NaLiZnSeS [No. 8] by DFT-PBEsol => mean atomic volume 19 Å³/atom
MgTiAuCu [No. 216] by r2SCAN+SOC => N(E) within ~0.2 eV of EF 0.554 states/eV per atom, Fermi velocity averaged over the Fermi surface 3.593 10⁵ m/s